## Na2NbO2(AsO4) (C2/c), (001) surface, ending in half a plane of O over O, NaOAs, Nb, 2 O, O, 2 Na, O, 2 O, Nb, NaOAs, O, 2 O and O
r²SCAN results
surface energy γ: 0.77 J/m^2

## YCrS3 (Pnma), (121) slab, 3 S termination above S
r²SCAN results
surface energy γ: 0.80 J/m^2

## TbNi4Au (F-43m), (110) surface, ending in half a plane of Ni over TbNi2Au
r²SCAN results
surface energy γ: 1.89 J/m^2

## NdGeSi (Imma), (011) surface, ending in Nd over Si
r²SCAN results
surface energy γ: 0.93 J/m^2

## Ba3SrBiO6 (R-3), (10-11) slab, a half layer of Bi termination above O and BaO
r²SCAN results
surface energy γ: 0.70 J/m^2

## Y6RhSb2 (P-62m), (10-10) slab, Y termination above Sb
r2SCAN+rVV10 results
surface energy γ: 1.06 J/m^2

## La4N2Se3 (C2/c), (110) slab, LaN termination above Se
r2SCAN+rVV10 results
surface energy γ: 0.96 J/m^2

## columbite-type MgV2O6 (Pbcn), (100) slab, O termination above V
r²SCAN results
surface energy γ: 1.15 J/m^2

## Cs2Zn(N3)4 (Pca21), (100) slab, a half layer of N termination above N
r²SCAN results
surface energy γ: 0.13 J/m^2

## Au2P3 (C2/m), (111) slab, a half layer of Au termination above P
r²SCAN results
surface energy γ: 0.65 J/m^2

## MgGe2O5 (P-1), (100) slab, O termination above Mg
r²SCAN results
surface energy γ: 1.05 J/m^2

## Magnéli phase V5O9 (P-1), (10-1) slab, O termination above O, O, O, 2 V and O
r²SCAN results
surface energy γ: 1.18 J/m^2